Cu1 Mg1 Se4 Zn2 [I-42m, no. 121] | PBEsol+DMFT | largest lasting moment of a d shell in the paramagnet: 0.046 μB | largest instantaneous moment of a d shell: 0.413 μB | mass enhancement of the quasiparticles: 1.017
Al5 Au3 [Pmmm, no. 47] | EAM (force field) (remark: without LO-TO splitting) | highest zone-center phonon: 254 cm-1
Cd6 Mg1 S7 [R3m, no. 160], biaxially strained by -0.75% in the (0001) plane | PBEsol | volume: 24.3 Å³/atom
Lu9Al3O2 [P-3m1] | r2SCAN (remark: doubtful: it includes the strain energy of another functional's geometry) | formation energy: -1.06 eV/atom
InAl3SbAs3 [Pmm2] | BEEF-vdW (remark: without LO-TO splitting) | highest zone-center phonon: 352 cm-1
TiGeO4 [Cmmm] | GW (G0W0@PBE) | theoretical band gap: 2.84 eV
Br1 Ni1 O1 [Pmmn, no. 59] | r²SCAN+rVV10 | density of states within about 0.2 eV of the Fermi level: 0.334 states/eV per atom | spin polarisation near the Fermi level: 94.44 % | shear modulus (Hill average): 27.01 GPa | Young's modulus (Hill average): 68.93 GPa | largest spin moment on one atom: 1.006 μB | Poisson's ratio (Hill average): 0.276
P2 Sc1 Ti1 [R-3m, no. 166] | PBEsol | elastic constant C13: 90.43 GPa | elastic constant C33: 194.6 GPa | elastic constant C44: 104.9 GPa | Poisson's ratio (Hill average): 0.246 | longitudinal speed of sound in a polycrystal: 7.600 km/s | transverse speed of sound in a polycrystal: 4.410 km/s
RbTmO2 [R-3m] | OFR2 | magnetic moment: 0.50 μB/atom
Ac2 O3 [P-3m1, no. 164] | HSEsol | theoretical smallest direct gap: 5.115 eV
C11H20N2O3 [P1, no. 1], external pressure of 2 GPa | HSE06+D3(BJ) | theoretical smallest direct gap: 6.429 eV
Na1 O6 Sb1 Sc2 [R3, no. 146] | DD-r²SCANH | theoretical smallest direct gap: 6.247 eV
S8 V5 [C2/m, no. 12], biaxially strained by +1.5% in the (100) plane | MACE-MPA-0 (machine-learned potential) | energy relative to the unstrained cell: 3.170 meV/atom | mean in-plane stress, positive in tension: 2.012 GPa
Cu1 La1 [P63/mmc, no. 194] | HSE06 | volume: 27.0 Å³/atom
Cd5 Hg1 S4 Se2 [P3m1, no. 156] | HSE06 | volume: 26.8 Å³/atom
Na3Ba3As2Bi [P-62m] | DD-r²SCANH | theoretical smallest direct gap: 1.582 eV
Al5 Co1 Fe4 [P4/mmm, no. 123] | MACE-MPA-0 (machine-learned potential) | elastic constant C44: 144.0 GPa | Poisson's ratio (Hill average): 0.232 | longitudinal speed of sound in a polycrystal: 6.977 km/s | transverse speed of sound in a polycrystal: 4.124 km/s | elastic Debye temperature: 600.6 K
brownmillerite Sr2In2O5 | GW (G0W0@r²SCAN) | theoretical band gap: 2.31 eV
Hg1 P1 Ru2 [Cmcm, no. 63] | LDA | density of states within about 0.2 eV of the Fermi level: 0.790 states/eV per atom
Au4 Co1 Cu1 Ni2 [P4mm, no. 99] | optPBE-vdW | magnetic moment: 0.27 μB/atom
Ca1 Cu2 Ge1 Se4 [I-4, no. 82] | PET-OMat-S (machine-learned potential) | elastic constant C11: 60.70 GPa | elastic constant C12: 44.26 GPa | elastic constant C13: 43.20 GPa | elastic constant C33: 65.44 GPa | elastic constant C44: -3.68 GPa
Ge1 In1 Te3 [P-31m, no. 162], biaxially strained by -0.5% in the (0001) plane | r²SCAN+rVV10 | lattice constant a: 7.116 Å | lattice constant c: 7.251 Å | density: 5.956 g/cm³ | mean distance to the nearest neighbour: 2.628 Å | shortest distance from Te to its first shell of neighbours: 2.574 Å | longest distance from Te to its first shell of neighbours: 2.574 Å
C2 Mn2 Y1 [I4/mmm, no. 139] | r2SCAN (remark: doubtful: it relaxed to a cell whose proportions differ from the given one's by over 8%) | magnetic moment: 0.60 μB/atom
Au1 Pd3 Sn6 [R-3m, no. 166] | PBEsol | density of states within about 0.2 eV of the Fermi level: 0.332 states/eV per atom | shear modulus (Hill average): 27.95 GPa | Young's modulus (Hill average): 76.47 GPa | elastic constant C11: 127.7 GPa | elastic constant C12: 84.51 GPa | elastic constant C13: 71.17 GPa